Calculated properties

Within DFT (r2SCAN), Ir₄Cu(101) surface in I4/m, tetragonal (t_film = 9.6 Å) is found to have a theoretical energy gap of 0.0 eV. In₂GaP₂As(010) surface in Cm, monoclinic (t_film = 10.2 Å) was studied in HSE03, where its theoretical energy gap equals 1.5 eV. LaCoGe₂(001) surface in Cmcm, orthorhombic (t_film = 8.4 Å) was studied in HISS, where its theoretical energy gap equals 0.0 eV. Within hybrid DFT (HSE06), PdNi in P3m1 is found to have a theoretical energy gap of 0.0 eV.